With r2SCAN, we obtain for a 2D slab of ZnSn$_{3}$O$_{4}$ [Amm2, orthorhombic] (1 layer thick) a harmonic average of the effective mass of holes over crystal directions of 5.194 m_0.

With rVV10, we obtain for ordered Hf$_{0.75}$Zr$_{0.25}$Cl$_{2}$ [Cm, monoclinic] (remark: doubtful) a harmonic average of the effective mass of holes over crystal directions of 0.618 m_0.